Calculated properties

- aluminum nitride, defect pair of Al-site Hf and the H interstitial, charge state 0, Cs symmetry: PBEsol at r2SCAN's lattice mean H–Al distance (defect H to 2 Al neighbours) 1.820 Å